PET-OMat-S (machine-learned potential) run on Ba2TiSnO6 (P4/mmm), (100) plane strained biaxially by -1.6% finished: V/N = 13.6 Å³ per atom
r2SCAN+rVV10 run on Pb2SnZr3O9 (P-3m1), on the lattice of Pb2SnTi3O9 finished: directionally averaged hole effective mass (harmonic mean) = 0.394 m₀